First-principles data

| Formula | Symmetry | Case | Method | Result |
|---|---|---|---|---|
| trigonal BaSi₂ | - | - | LDA | density of electronic states g(E) within roughly 0.4 eV on either side of the Fermi level 0.340 states/eV per atom |
| rhombohedral Ti₂Ru₃Sb₂ | R3m | - | BLYP | directionally averaged hole effective mass (harmonic mean) 0.759 m₀ |
| cubic TaRuCoAl | F4̄3m | - | HSE06 | magnetic moment 0.25 Bohr magnetons per atom |
| cubic MgTiIrZn | F4̄3m | - | PBEsol+DMFT | calculated energy band gap 0.00 eV |
| monoclinic HfTiGe₂O₈ | P2/c | (2,2) superlattice | r2SCAN | calculated density 7.004 g/cc; ⟨dNN⟩ 1.822 Å; unit cell dimension a 4.780 Å; b lattice parameter 10.38 Å; c-axis lattice parameter 4.776 Å; interaxial angle β in the conventional cell 90.02 degrees |
| PdCd2Cu2Au2 | Pm | 2 + 2 superlattice | PBEsol | formation enthalpy -0.06 eV/atom |
| Fe2PtPdSiGe | P4mm | 1 + 1 superlattice | PBEsol+SOC | density of electronic states g(E) within roughly 0.4 eV on either side of the Fermi level 0.703 states/eV per atom; largest atomic spin magnetic moment 1.853 μB; largest magnitude of the atomic orbital moment μL 0.048 μB |
| hexagonal MgCrN₂ | P6₃/mmc | - | PET-OMat-S (machine-learned potential) | B0 240 GPa |
| ZrTiPt2Si4 | Amm2 | 1 + 1 superlattice | HSEsol | mean atomic volume 15.5 Å3/atom |
| orthorhombic Sc₃Ru₂Fe | Cmmm | - | PET-OMat-S (machine-learned potential) | G_VRH 38.63 GPa; VRH-averaged elastic modulus E 102.4 GPa; Γ-point frequency of the computational cell's topmost phonon branch 250.7 1/cm; Poisson's ratio from the Hill-averaged bulk and shear moduli 0.325; vL (polycrystal) 4.751 km s⁻¹; transverse wave speed cT in a polycrystalline solid 2.418 km s⁻¹ |
| tetragonal MgCu₂SnTe₄ | P4̄2m | - | LDA | density of electronic states g(E) within roughly 0.4 eV on either side of the Fermi level 0.250 states/eV per atom |
| orthorhombic AlGa | Amm2 | (3,3) superlattice | PBEsol | density of electronic states g(E) within roughly 0.4 eV on either side of the Fermi level 0.381 states/eV per atom |